Simulation summary

DFT-PBEsol predicts that Ta5Ru(100) surface (C2/m) (9.7 Å film) has an electron work function of 4.12 eV.
DFT-HSE06 predicts that Co3Sn4(0001) surface (R-3m) (8.8 Å film) has an electron work function of 4.17 eV.
DFT-HSE06 predicts that a (100) slab of LaAu2ZnAl (about 8 Å thick, with Ga for the outermost Al) has an electron work function of 3.69 eV.
DFT-r2SCAN predicts that a (100) slab of Sc4FeCo3 (about 9 Å thick ({110} on the underlying cubic axes)) (remark: doubtful) has an electron work function of 3.97 eV.